According to r2SCAN, the (11-20) surface of CoPtCu (P3m1) (4.0 Å film) has a work function of 4.71 eV. According to PBEsol, wurtzite SiGe has a volume of 21.2 Å³/atom. According to PET-MAD-S 1.6 (machine-learned potential), the (010) surface of niobium tantalum silicide (NbTaSi2) (Amm2) (film thickness 6.5 Å) has a surface energy of 2.29 J/m2. At the PBE level, the monoclinic WZnO4 (001) surface (film thickness 7.5 Å) shows an ionization energy of 7.56 eV. At the PBEsol level, an As dopant on a Ge site (site 4 of 9) in Ge9Si (R3m) (1 out of 36) (remark: doubtful: it includes the strain energy of another functional's geometry) shows a substitution energy of 0.34 eV. According to LDA, an In dopant on a Sn site in titanium tin selenide (TiSn2Se6) (P-3m1) (1 out of 8) (remark: doubtful) has a net spin moment of the cell of 0.000 μB and a largest spin moment on one atom of 0.000 μB. At the PBE level, a neutral Al vacancy in ZnAl2O4 spinel (Fd-3m) (28-atom cell) shows a calculated widest gap near the Fermi level of 3.253 eV and a calculated gap between filled and empty levels of 0.000 eV. At the PBE level, intermetallic YAgPb (P-62m) shows a volume of 25.1 Å³/atom. According to PBEsol, InGaPAs (Pmc21) has a highest zone-centre vibration of the computed cell of 354.9 cm⁻¹. At the r2SCAN level, a Ga dopant on a Si site in beta-Si3N4 (1 out of 12) shows a substitution energy of 3.76 eV. At the r²SCAN+D3(BJ) level, AsPI6 (R3) shows a volume of 39.5 Å³/atom. At the PBEsol level, indium gallium arsenide (InGaAs2) (P3m1) shows a lattice constant a of 4.146 Å and a lattice constant c of 6.850 Å. According to LDA, a freestanding sheet of 2H-GaS (thickness of 3 layers) has an electron affinity of 4.26 eV. At the r²SCAN+rVV10 level, a sheet of Ta2Se5 (Pmmn) (2 layers) shows an electron affinity of 5.49 eV. At the PBEsol level, the PtSeTe (11-20) surface (P3m1) (film thickness 9.8 Å) shows a mean distance to the nearest neighbour of 2.496 Å, a distance between the film's outermost nuclei of 7.508 Å and a shortest distance between two atoms of 2.429 Å. At the PBE level, a neutral Al vacancy (next to 1 As, 1 P and 2 Sb) in Al5PAs2Sb2 (Cm) (vs. pure elements, 30 atoms/cell) shows a defect formation energy of 2.88 eV.